DFT results

Task: estimate the PBEsol result for BaAl2Te4 (space group Cccm).
Answer: bulk modulus K 24 GPa

Q: What does r2SCAN give for Ge5Si3 (space group Amm2)?
A: The mean atomic volume is 21.7 Å3/atom.